DFT results

With rev-vdW-DF2, we obtain for the Ta(NH)F$_3$ adsorbate on an ε-TaN(10$\bar{1}$1) slab with N termination a minimum adsorbate–surface Ta–N distance of 2.21 Å, a shortest bond between an Ta atom of the adsorbate and an Ta atom of the surface of 2.88 Å, a minimum adsorbate–surface F–Ta distance of 2.11 Å, a minimum adsorbate–surface N–Ta distance of 2.13 Å, a d$_{max}$(Ta-F) within the adsorbate of 2.08 Å and an intra-adsorbate Ta–N bond length of 2.05 Å.